When the reaction Ru(EtCp)2* → Ru(cyclo[C(CHCH3)CHCHCHCH])(EtCp)* + H* on Ru(10-11) is calculated with rev-vdW-DF2, the C-H distance in the transition state (breaking bond) is 1.46 Å, the magnitude of the transition state's imaginary frequency (rigid slab) is 778 cm-1, the net Bader charge on the adsorbate in the transition state is -0.29 e and the zero-point correction to the forward barrier is -0.16 eV.

When an In atom (bonded to 6 O at 2.06 to 2.55 Å) in amorphous In-Ga-Zn oxide (In:Ga:Zn = 1:1:4) (defect-free, quenched sample 3) is calculated with r2SCAN with semicore states (remark: such values missed their lab check, which had only other elements; a learned potential made the glass; the sign means little, as η is near 1), the quadrupole coupling C_Q of ¹¹⁵In is 248 MHz.

When atomic F adsorbed on Ni-terminated δ-Ni2Si(100) (axes b < a < c) is calculated with detailed balance with unit sticking on RPBE//rev-vdW-DF2 (remark: the same calculation in rev-vdW-DF2 missed its lab check on binding energies), the log10 of the desorption rate constant in s⁻¹ (200 °C) is -30.5, the log10 of the desorption rate constant in s⁻¹ (300 °C) is -22.7 and the log10 of the desorption rate constant in s⁻¹ (400 °C) is -17.2.

We ran transition-state theory on r2SCAN+rVV10 on the reaction SiH3(NiPr2) → SiH2(NiPr2)* + H* (SiH3(NiPr2) = (diisopropylamino)silane) at a full inhibitor layer of butanethiol (bound by BuSH → C4H9S* + ½ H2; 5.9 per nm²), less one molecule per cell, on bare Mo(110) surface (1.54 nm² supercell, gas pressure 10 Pa) (remark: not checked against measurements; from a constrained structure, not a true saddle; other bonds change too; the top may be a constrained point on the way into the layer; with estimated vibrations) and found that its log10 of the reverse rate constant in s⁻¹ (250 °C) is -2.4.

We ran r2SCAN+rVV10 on the reaction Hf(OtBu)4 → Hf(OtBu)3* + OtBu* (Hf(OtBu)4 = tetrakis(tert-butoxo)hafnium) on clean (001) surface of C54-TiSi$_2$ (lateral cell area: 1.57 nm²) (remark: not checked against measurements; the slab has a lower form) and found that its reaction energy (from the separated reactants to the adsorbed products, with the surface annealed) is -3.45 eV.

When a Zn atom (bonded to 4 O at 1.96 to 2.10 Å) in amorphous In-Ga-Zn-O (In:Ga:Zn = 1:2:1) (melt-quench model no. 4, without defects) is calculated with HSE06 on r2SCAN geometries (remark: such values missed their lab check; a learned potential made the glass), the quadrupole coupling C_Q of ⁶⁷Zn is 23.8 MHz.

When Ga-doped SiGe (F-43m, 8.7×10²⁰ cm⁻³, 3.7% of Si sites substituted) (atomically ordered alloy, neutral dopants on a regular lattice, r2SCAN cell of the dopant-free crystal, SOC off) is calculated with HSE06 on r2SCAN geometries (remark: this method missed its lab check), the computed change in the band gap (undoped host with as many holes in jellium) is -0.012 eV, the optical effective mass (undoped host with as many holes in jellium) is 0.326 m_e and the unscreened plasma energy (undoped host with as many holes in jellium) is 1.92 eV.

We ran r2SCAN meta-GGA on an O atom (bonded to 1 In, 1 Ga and 1 Zn at 1.83 to 2.10 Å) (the higher in coupling of 2 such) in amorphous InGaZnO$_4$ generated with a cooling rate of 3 K/ps (melt-quench model no. 1, without defects) (remark: such values missed their lab check; a learned potential made the glass) and found that its quadrupole coupling C_Q of ¹⁷O is 4.91 MHz and its field-gradient asymmetry η is 0.05.

We ran ωB97X-D3(BJ) on the post-reaction complex for the gas-phase ligand metathesis SnCl$_2$ + Si$_2$H$_6$ → SnHCl + SiH$_3$SiH$_2$Cl (spin multiplicity 1) and found that its Sn-Cl distance (bond that the reaction breaks) is 2.79 Å, its Sn-Cl Mayer bond order (bond that the reaction breaks) is 0.30, its Si-H distance (bond that the reaction breaks) is 3.46 Å, its Si-H Mayer bond order (bond that the reaction breaks) is 0.00, its Sn-H distance (bond that the reaction forms) is 1.77 Å and its Sn-H Mayer bond order (bond that the reaction forms) is 0.92.

When Cl_Se point defect in suspended monolayer 1T-ZrSe$_2$ is calculated with HSE06 hybrid DFT, the most stable charge with Fermi level in mid gap is 1 e, the highest stable charge is 1 e and the lowest stable charge is 0.00 e.

We ran r2SCAN meta-GGA on a free-standing (110) slab, 0.64 nm thick, of IrAl (space group Pm-3m) (3-layer slab at 300 K, current in the [1-10] direction) (remark: not checked against measurements) and found that its ballistic conductance per width is 6.94 G₀/nm, its ballistic conductance per cross-sectional area is 0.847 ×10¹⁵ S/m², its ratio to the bulk's ballistic conductance per area is 2.77 and its ratio to the bulk's conductivity (at the same constant relaxation time) is 2.14.

We ran r2SCAN+rVV10 on SiMe3(NMe2) adsorbed on bare β-Si3N4(0001) (adsorbed as the whole molecule, 0.67 per square nanometre) (remark: the surface is metastable, as it has a lower form; at best metastable, as a reacted form is lower in r2SCAN+rVV10) and found that its net Bader charge on the adsorbate is 0.02 e and its vacuum level shift on adsorption is -1.18 eV.

We ran transition-state theory on rev-vdW-DF2//r2SCAN+rVV10 on the reaction O-[C3H9Si]* + Ru(EtCp)2 → O-Ru(EtCp)* + [C3H9Si]EtCp (Ru(EtCp)2 = bis(ethylcyclopentadienyl)ruthenium) at a full inhibitor layer of (dimethylamino)trimethylsilane (bound by SiMe3(NMe2) + H* → SiC3H9* + C2H7N; 2.5 per nm²), less one molecule per cell, on amorphous HfO$_2$ surface bearing 6.7 OH groups per nm² (1.19 nm² supercell, gas pressure 10 Pa) (remark: not checked against measurements; a higher saddle may lie on the way; an unconfirmed saddle; one patch of a glass that a learned potential made; with estimated vibrations) and found that its log10 of the net rate per site in s⁻¹, ignoring competing reactions (150 °C) is -41.6, its log10 of the net rate per site in s⁻¹, ignoring competing reactions (250 °C) is -34.0 and its log10 of the net rate per site in s⁻¹, ignoring competing reactions (350 °C) is -28.8.

When the reaction Ge2H6(g) → GeH3* + GeH3* (dissociative adsorption) at two neighbouring rebonded atoms at a step's foot (bare Ge and bare Ge) on otherwise H-covered Si(001)-2×1 with rebonded SB steps (4.73 nm² cell) is calculated with rev-vdW-DF2//r2SCAN+rVV10 (remark: not checked against measurements), the adsorption energy before reaction (negative if bound) is -0.67 eV and the reaction energy (from the separated reactants to the product) is -2.24 eV.

We ran r2SCAN ΔSCF on an In atom (with a share of the trapped electrons; neighbours O at 2.12, 2.15 and 2.16 Å; nearest metal Zn at 3.12 Å; 3.01 Å from the defect) at interstitial H (charge -1; as a hydroxyl; nearest metals Zn at 2.6 Å, In at 2.7 Å, In at 2.8 Å, Zn at 2.9 Å and Zn at 2.9 Å) in amorphous oxide of In and Zn in the atomic ratio 1:3 (remark: not checked against measurements; a learned potential made the glass; it may ionize in a larger cell; metals trap two of the electrons, and in HSE06 such forms are almost never as stable as charge +1; without the cell's charged background, about 0.2 eV higher per unit of positive charge) and found that its core-level In 3d binding-energy shift (relative to its element's mean in the defect-free film) is -0.67 eV.

We ran r2SCAN+rVV10 on the reaction [C6H13S]* + MoCl5 → Cl* + [C6H13S]MoCl4 at a full inhibitor layer of hexanethiol (bound by HexSH → C6H13S* + ½ H2; 5.6 per nm²), less one molecule per cell, on clean (100)-oriented TiN surface (lateral cell area: 1.78 nm²) (remark: not checked against measurements; from a constrained structure, not a true saddle; the products lie above the transition state) and found that its transition-state energy (relative to the separated reactants) is -0.89 eV.

We ran a collision-limit estimate on CCSD(T)//PBE0-D3(BJ) on the gas-phase reaction Ru(CO)4(NH3) → Ru(CO)3(NH3) + CO (remark: not checked against measurements) and found that its log10 of an upper bound on the high-pressure rate constant in s⁻¹ (200 °C) is 7.2, its log10 of an upper bound on the high-pressure rate constant in s⁻¹ (300 °C) is 9.1 and its log10 of an upper bound on the high-pressure rate constant in s⁻¹ (400 °C) is 10.5.

We ran r2SCAN on r2SCAN+rVV10 geometries on a surface Si atom (bonded to 4 Ni and Si, and to Cl and Ta of the adsorbate; level with the adsorbate-free surface's top heavy atom) beside intact adsorbed TaCl5 on clean NiSi(010) slab (Miller indices referred to the Pnma cell with b shortest) (coverage 0.89 × 10¹⁴ cm⁻²) (remark: the thin slab distorts; the surface is metastable, as it has a lower form; at best metastable, as a reacted form is lower) and found that its Bader charge of Si (ground state) is 0.73 e and its Bader charge of Si (with the core hole, counting its charge) is -0.01 e.

When the reaction Si2H6* → 2 SiH3* on Si-terminated CoSi2(111) precovered with 1.8 PF3 per nm² (1.12 nm² cell) is calculated with harmonic transition-state theory on RPBE//rev-vdW-DF2 (remark: the reactant is unbound in this method, so this means little), the log10 of the forward rate constant in s⁻¹ (200 °C) is -1.4, the log10 of the forward rate constant in s⁻¹ (300 °C) is 0.7 and the log10 of the forward rate constant in s⁻¹ (400 °C) is 2.2.

We ran r2SCAN+rVV10 on an O atom (in C6H20HfN3O3Zr; bonded to Hf and Zr) of the adsorbed product of the step Hf-O-H* + Zr(NMe2)4 → Hf-O-Zr(NMe2)3* + HNMe2 (earlier: HfCl4 binds at O-H and loses Cl as HCl, then H2O replaces the grafted group's Cl with OH, releasing HCl (three times)) on α-cristobalite SiO2(101) with 4.9 single silanols per nm² (coverage 0.61 per nm²) (remark: the product may have lower forms) and found that its bond length O-Hf is 1.92 Å, its bond length O-Zr is 2.02 Å and its height above the adsorbate-free surface's top heavy atom is 1.9 Å.

We ran HSE06 hybrid DFT on S-decorated O vacancy near the interface of amorphous Al$_2$O$_3$ on amorphous InGaZn$_4$O$_7$ (0.1 Å into the a-Al$_2$O$_3$ from interface 1) (remark: one site in one model; a metastable level; the defect moves or rebonds away from this site; its depth differs with its charge; this method missed its lab check) and found that its transition level above valence band of amorphous InGaZn4O7 (+4/+3) is 1.45 eV.

When antipolar orthorhombic (Pbca) Hf0.5Zr0.5O2 with Sn on 6.25% of the cation sites and uncompensated vacancies on 1.56% of the O sites (stress-free, one quasi-random Hf15Zr15Sn2O63 cell) is calculated with HSE06 on r2SCAN+rVV10 geometries (remark: not checked against measurements), the computed band gap (counting any defect levels) is 3.52 eV.

When Al-doped wurtzite Zn$_{0.67}$Mg$_{0.33}$O with Al on 4.17% of cation sites and charge-compensating vacancies on 2.08% of cation sites (zero stress, one Zn$_{29}$Mg$_{16}$Al$_2$O$_{48}$ special quasirandom structure (SQS)) is calculated with DFT-LDA (remark: not checked against measurements), the longitudinal sound speed along c at open circuit is 6.78 km/s.

We ran r2SCAN meta-GGA on AlN (wurtzite), Zn content 25% and Sn content 25% of cation sites (zero external stress, random alloy modelled by one Al$_{24}$Zn$_{12}$Sn$_{12}$N$_{48}$ SQS, no domain walls) (remark: the same calculation in r2SCAN+rVV10 missed its lab check) and found that its piezoelectric constant d33 is 5.6 pm/V, its piezoelectric constant d31 is -2.5 pm/V, its piezoelectric constant d15 is -4.4 pm/V and its piezoelectric constant d33,f of a clamped film (along c) is 4.08 pm/V.

When an unsupported 6-cation-layer (001) slab cleaved from ferroelectric o-Hf$_{0.5}$Zr$_{0.5}$O$_2$ (Pca21) (c-axis polarization, Hf and Zr occupying alternate planes, 1×2 lateral cell, adsorbed OH⁻ on the positive face and H⁺ on the negative face, each at a coverage of 2 per 53 Å²) is calculated with r2SCAN+rVV10 (remark: not checked against measurements), the mean bond length of O bound to 2 cations (at the polarization's negative face) is 2.01 Å, the mean Bader charge of O bound to 2 cations (at the polarization's negative face) is -1.26 e, the mean bond length of O bound to 3 cations (at the polarization's negative face) is 2.15 Å, the mean Bader charge of O bound to 3 cations (at the polarization's negative face) is -1.32 e, the mean bond length of O bound to 4 cations (at the polarization's negative face) is 2.23 Å and the mean Bader charge of O bound to 4 cations (at the polarization's negative face) is -1.36 e.

We ran r2SCAN+rVV10 with PBEsol's Born charges and ε∞ on perovskite SrHfO3 with 1 Si for Hf in 8 formula units (stress-free, space group R-3, pseudocubic axes a ≤ b ≤ c, single domain at 0 K and fixed strain) (remark: this method missed its lab check) and found that its lowest principal static permittivity is 29.1, its middle principal static permittivity is 29.1 and its highest principal static permittivity is 44.8.

We ran ωB97M-V/C-PCM//B3LYP-D4 on the aqueous cleavage of the Si-O bond of Si(OCH3)2(CH=CH2)-OCH3 by OH⁻ (explicit solvation by 3 further H2O, 1 mol dm⁻³ etchant, by an associative mechanism) (remark: this method missed its lab check) and found that its Gibbs energy barrier at 25 °C (largest rise from the reactants or any minimum reached first) is 74.2 kJ/mol and its log10 of the Eyring rate per bond in s⁻¹ (25 °C, 1 mol/L of etchant) is -0.2.

When the gas-phase reaction Al(CH3CH(CH2)CH3)2F → AlH(CH3CH(CH2)CH3)F + CH3C(CH2)CH3 is calculated with optB88-vdW//PBE0-D3(BJ) (remark: the same calculation in ωB97M-V missed its lab check), the reaction enthalpy at 298 K is 94.8 kJ/mol.

When an interstitial H atom complexed with a vacant Al site (H$_{\mathrm{i}}$–Va$_{\mathrm{Al}}$) in corundum (Al$_2$O$_3$) (charge 0, spin 1, about C1 symmetry, nucleus: H with 1 O at 0.98 Å, part of the defect, 3.22 Å from the atom with the most spin) is calculated with HSE06 hybrid DFT (remark: the ground state is unsure), the isotropic ¹H hyperfine coupling a is -0.24 MHz, the axial ¹H hyperfine coupling b (A∥ = a + 2b) is 2.70 MHz and the net spin on the atom (in its Voronoi cell) is 0.004 electrons.

When the C–vacancy pair (Va$_{\mathrm{Si}}$–C$_{\mathrm{Si}}$) in c-Si (-1 charge state, S = 1/2, symmetry close to Cs) is calculated with PBEsol on HSE06 geometries, the net spin on all the C atoms is 0.04 electrons and the net spin on all the Si atoms is 0.96 electrons.

We ran harmonic transition-state theory on rev-vdW-DF2 on the reaction Al(CH3)2I* → Al(CH3)2* + I* on Cu(111) (remark: this method missed its lab check on barriers; no saddle was found on the path) and found that its log10 of the forward rate constant in s⁻¹ (200 °C) is 12.9, its log10 of the forward rate constant in s⁻¹ (300 °C) is 13.1, its log10 of the forward rate constant in s⁻¹ (400 °C) is 13.1, its log10 of the backward rate constant in s⁻¹ (300 °C, per site at unit coverages) is 13.0 and its log10 of the reaction probability per collision from the gas (300 °C) is 0.0.

When a surface W atom (bonded to 10 W, and to Cl of the adsorbate; level with the adsorbate-free surface's top heavy atom; one of 2 alike) beside reacted MoO2Cl2 (split into ClMoO2 (on W) and Cl (on W)) on bare W(110) (coverage 0.88 per nm²) is calculated with PBEsol ΔSCF on r2SCAN+rVV10 geometries (remark: its lab check passed, but had no case like this; other products may be lower), the core-level W 4f7/2 binding energy (from the Fermi level, calibrated to one measured line) is 31.23 eV and the core-level W 4f7/2 binding-energy shift (relative to the substrate's own line) is -0.16 eV.